We ran transition-state theory on r²SCAN+rVV10 (no better than guessing on published processes) on the initial uptake of tricarbonyl(trimethylenemethane)ruthenium after the inhibitor acetylacetone (enol) (100 Pa; a full layer wherever it stays) on pristine Ru(0001) compared to a-Ta2O5 with a surface OH density of 4.7 per nm² (precursor partial pressure 10 Pa) (remark: this method missed its lab check on sticking probabilities; first steps on ideal surfaces, not a film's selectivity; one patch of a glass that a learned potential made; the limits are for a further step that takes 1 s or no time; the slab has a lower form; this approach missed its lab check on selectivity; uptake on Ru(0001) is rough) and found that its lower bound on log10 of the ratio of uptake rates, Ru(0001) to Ta2O5, at 150 °C is 10.9 and its upper limit of the log10 uptake-rate ratio Ru(0001)/Ta2O5 at 150 °C is 12.1.